Computed values

[transition-state theory on rev-vdW-DF2//r²SCAN+rVV10] amorphous HfO2 film surface with an areal OH density of 6.7/nm², reaction O-H* + HfCp2Cl2 → O-Hf(C5H5)2Cl* + HCl (HfCp2Cl2 = dichlorobis(cyclopentadienyl)hafnium) at a full inhibitor layer of butanethiol (bound by BuSH + OH* → C4H9S* + H2O; 3.3 per nm²), 1.19 nm² cell, gas at 10 Pa (remark: not checked against measurements; from a constrained structure, not a true saddle; one patch of a glass that a learned potential made; the products lie above the transition state; the top may be a constrained point on the way into the layer; with estimated vibrations): log10 of the rate constant from the adsorbed state in s⁻¹ at 250 °C = -5.1